First-principles data

HSE run on GaAs, arsenic vacancy defect (VAs), charge 0, spin 1/2, about Cs symmetry, nucleus: As with 4 Ga at 2.45 to 2.46 Å, 6.28 Å from the atom with the most spin, mean of 2 alike (remark: this charge is never the stable one; rough, as it's sensitive to the k-mesh) finished: quadrupole coupling eQVzz/h of ⁷⁵As = 7.17 MHz, field-gradient asymmetry η = 0.40
DD-PBE0 on HSE06 geometries run on alpha-quartz SiO2 (space group No. 154), oxygen–arsenic complex (O_i–As_Si), charge 0, spin 1/2, about C1 symmetry, nucleus: As with 5 O at 1.71 to 1.78 Å, part of the defect, 1.72 Å from the atom with the most spin finished: quadrupole coupling eQVzz/h of ⁷⁵As = -51.8 MHz, net spin on the atom (in its Voronoi cell) = -0.023 electrons